At the r²SCAN level, orthorhombic ordered Ga₀.₂₅In₀.₇₅Sb₀.₇₅As₀.₂₅ (Pmm2) shows a formation energy from the elements of -0.25 eV per atom. According to r²SCAN, tetragonal ordered Zn₀.₅Cd₀.₅SnSb₂ (I4̄) has a formation energy from the elements of -0.09 eV per atom.